* amorphous SiO₂ with 4.1 OH/nm², gain peak (mostly the symmetric C-H stretch of CH3 bonded to N) in the infrared difference spectrum (after less before, reacting groups only, field normal to the surface, 20 cm-1 line width) of the step O-H* + Hf(NEtMe)4 → O-Hf(NEtMe)3* + HNEtMe, 1.5 nm² cell: r²SCAN+rVV10 (remark: such values missed their lab check in r2SCAN+rVV10; one small patch, and a learned potential made the glass; the product may have lower forms) vibrational frequency in the harmonic approximation 2953 cm^-1
* Si2N2O (Cmc21), vacancy of Si next to interstitial H, charge -3, C1 symmetry, local vibrational mode: the only one, mainly a stretch of O-H: RPBE at r²SCAN's lattice (remark: rough, as the stretch pulls hard on its neighbours) vibrational frequency in the harmonic approximation 2889 cm^-1
* clean Si(001)-(2×1) surface, band of the wag of BH2 bonded to two Ge (one mode per cell) at the reacting site after the step BH3(g) → BH2* + H* (at the two atoms of one dimer (bare Ge and bare Ge)), 2.4 nm² cell: rev-vdW-DF2 (remark: the product may have lower forms) vibrational frequency in the harmonic approximation 737 cm^-1
* gaseous TiHCl2⁻, triplet, anion of: dichlorohydridotitanium: ωB97X-D3(BJ) ω_harm (mode 1 of 6, numbered by increasing wavenumber) 88 cm^-1, ω_harm (mode 2 of 6, numbered by increasing wavenumber) 230 cm^-1, ω_harm (mode 3 of 6, numbered by increasing wavenumber) 297 cm^-1, ω_harm (mode 4 of 6, numbered by increasing wavenumber) 356 cm^-1, ω_harm (mode 5 of 6, numbered by increasing wavenumber) 474 cm^-1, ω_harm (mode 6 of 6, numbered by increasing wavenumber) 1507 cm^-1
* bare monoclinic HfO₂ (1̄11) slab, band of the umbrella of CH3 bonded to Si (3 modes per cell) at the reacting site after the step SiMe3(NMe2) → SiMe3* + NMe2*, 1.3 nm² cell: PBEsol (remark: such values missed their lab check in r2SCAN+rVV10; the product may have lower forms) intensity-weighted mean harmonic frequency 1204 cm^-1
* hydroxylated wurtzite ZnO(10-10), with 3.0 terminal OH, 3.0 bridging OH and 3.0 H2O per nm², band of the scissor of OH2 bonded to Zn (4 modes per cell), 1.3 nm² cell: r²SCAN+rVV10 (remark: such values missed their lab check in r2SCAN+rVV10) intensity-weighted mean harmonic frequency 1689 cm^-1, harmonic frequency ω of the deuterated analog (D for H) 1227 cm^-1
* β-Si3N4(0001) with 6.0 NH2 and 6.0 NH per nm², band of the antisymmetric C-H stretch of CH2 bonded to two C (mixed with the antisymmetric C-H stretch of CH2 bonded to C and Si; antisymmetric C-H stretch of CH3 bonded to C; one mode per cell) at the reacting site after the step N-H* + Si(nPr)Cl3 → N-Si(nPr)Cl2* + HCl, 1.5 nm² cell: PBEsol (remark: such values missed their lab check in r2SCAN+rVV10; the product may have lower forms) vibrational frequency in the harmonic approximation 2990 cm^-1
* gaseous PtOCl2⁻, doublet, anion of: dichlorooxoplatinum: ωB97X-D3(BJ) ω_harm (mode 1 of 6, numbered by increasing wavenumber) 104 cm^-1, ω_harm (mode 2 of 6, numbered by increasing wavenumber) 116 cm^-1, ω_harm (mode 3 of 6, numbered by increasing wavenumber) 141 cm^-1, ω_harm (mode 4 of 6, numbered by increasing wavenumber) 333 cm^-1, ω_harm (mode 5 of 6, numbered by increasing wavenumber) 338 cm^-1, ω_harm (mode 6 of 6, numbered by increasing wavenumber) 769 cm^-1
* α-alumina (R3̄c), complex formed by C on the Al site and a H interstitial, charge +2, C1 symmetry, local vibrational mode: the 3rd highest of 6: PBEsol at r²SCAN's lattice (remark: its lab check passed, but had no case like this; may depend on the cell's size and k-points) vibrational frequency in the harmonic approximation 1470 cm^-1
* Ge(100)-(2×1) surface made up of H–Ge–Ge–OH dimers with all OH groups on one side of the row, loss peak (mostly the O-H stretch of OH bonded to Ge) in the infrared difference spectrum (after less before, reacting groups only, field normal to the surface, 20 cm-1 line width) of the step O-H* + SiMe3(NMe2) → O-SiMe3* + HNMe2, 1.3 nm² cell: r²SCAN+rVV10 (remark: the product may have lower forms) vibrational frequency in the harmonic approximation 3759 cm^-1
* HfZrO₄ (HZO) (Pc), complex formed by C on the O site and a H interstitial, polar orthorhombic phase, Hf and Zr in alternate (001) planes, charge +3, at a 3-fold site of O, C1 symmetry, local vibrational mode: the highest of 5, mainly a stretch of C-H: HSE06 at r²SCAN's lattice (remark: the structure may be metastable in r2SCAN) vibrational frequency in the harmonic approximation 3044 cm^-1
* 2H-tungsten diselenide, O on the Se site, 2H polytype, at the measured lattice, charge 0, C3v symmetry, local vibrational mode: the 2nd highest of 3, 2-fold degenerate: RPBE vibrational frequency in the harmonic approximation 470 cm^-1
* C-type yttrium oxide, complex formed by Ge on the Y site and N on the O site, charge +4, C1 symmetry, further mode above the host's phonon bands: the 2nd highest of 2, largest on an O with 1 Ge, 3 Y and 2 O as neighbours: r2SCAN vibrational frequency in the harmonic approximation 737 cm^-1
* 4H-silicon carbide (P6₃mc), complex formed by a N interstitial and a N interstitial, 4H polytype, charge -2, Cs symmetry, local vibrational mode: the 5th highest of 6 found about its light atoms, in a phonon gap: r2SCAN (remark: its lab check passed, but had no case like this; further local modes may be missing) vibrational frequency in the harmonic approximation 707 cm^-1, ω_harm (¹⁴N → ¹⁵N at both defect N sites) 702 cm^-1
* InGaZnO₄ (IGZO) (P2/m), complex formed by Al on the Ga site and a H interstitial, Ga and Zn ordered in rows, charge +1, C1 but nearly Cs symmetry, local vibrational mode: the 3rd highest of 4: HSE06 at r²SCAN's lattice (remark: its lab check passed, but had no case like this; may lie within the host's longitudinal optical band) vibrational frequency in the harmonic approximation 733 cm^-1
* adsorbate-free Ru(0001), band of the bend of CH bonded to two C and Ru (mixed with the bend of NH bonded to C and Ru; the 3rd highest in wavenumber of 7 such; one mode per cell) at the reacting site after the step aniline → NHPh* + H* (aniline dissociates at a bond to H), 1.0 nm² cell: rev-vdW-DF2 (remark: such values missed their lab check in r2SCAN+rVV10; the product may have lower forms) vibrational frequency in the harmonic approximation 1257 cm^-1
* gaseous NH2, name: amino radical: ωB97X-D3(BJ) ω_harm (mode 1 of 3, numbered by increasing wavenumber) 1538 cm^-1, ω_harm (mode 2 of 3, numbered by increasing wavenumber) 3392 cm^-1, ω_harm (mode 3 of 3, numbered by increasing wavenumber) 3484 cm^-1
* hydroxylated hexagonal La₂O₃(0001) surface with 10.0 OH/nm², band of the O-H stretch of weakly hydrogen-bonded OH bonded to three La (one mode per cell), 1.2 nm² cell: r²SCAN+rVV10 (remark: such values missed their lab check in r2SCAN+rVV10; one of several forms of this termination) vibrational frequency in the harmonic approximation 3719 cm^-1, harmonic frequency ω of the deuterated analog (D for H) 2707 cm^-1
* gaseous NiOI⁺, singlet, rearranged, cation of: iodooxonickel: ωB97X-D3(BJ) (remark: lacks the spin-orbit correction) ω_harm (mode 1 of 3, numbered by increasing wavenumber) 146 cm^-1, ω_harm (mode 2 of 3, numbered by increasing wavenumber) 455 cm^-1, ω_harm (mode 3 of 3, numbered by increasing wavenumber) 672 cm^-1
* H₂S/zb-ZnS(110) (one molecule per top-layer Zn, 1/3 dissociated into SH and H), band of the S-H stretch of SH2 bonded to Zn (the 3rd highest in wavenumber of 6 such; one mode per cell), 1.2 nm² cell: PBEsol vibrational frequency in the harmonic approximation 2136 cm^-1
* clean AlN(10-10), band of the N-H stretch of NH bonded to three Al (one mode per cell) at the reacting site after the step N2H4(g) → N2H3* + H* (at two bonded surface atoms (bare Al and bare N)), 1.2 nm² cell: r²SCAN+rVV10 (remark: the product may have lower forms) vibrational frequency in the harmonic approximation 3411 cm^-1, fundamental frequency in the Morse oscillator model 3252 cm^-1, harmonic frequency ω of the deuterated analog (D for H) 2490 cm^-1
* gaseous SbOCl, name: chlorooxoantimony: ωB97X-D3(BJ) ω_harm (mode 1 of 3, numbered by increasing wavenumber) 205 cm^-1, ω_harm (mode 2 of 3, numbered by increasing wavenumber) 374 cm^-1, ω_harm (mode 3 of 3, numbered by increasing wavenumber) 935 cm^-1
* clean Si0.25Ge0.75(001)-2×1, band of the Si-H stretch of SiH3 bonded to Si (one mode per cell) at the reacting site after the step SiH4(g) → SiH3* + H* (at the two atoms of one dimer (bare Si and bare Si)), 2.5 nm² cell: PBEsol (remark: the product may have lower forms) vibrational frequency in the harmonic approximation 2142 cm^-1
* gaseous CoF2⁺, quintet, cation of: cobalt difluoride: ωB97X-D3(BJ) ω_harm (mode 1 of 4, numbered by increasing wavenumber) 64 cm^-1, ω_harm (mode 2 of 4, numbered by increasing wavenumber) 66 cm^-1, ω_harm (mode 3 of 4, numbered by increasing wavenumber) 739 cm^-1, ω_harm (mode 4 of 4, numbered by increasing wavenumber) 913 cm^-1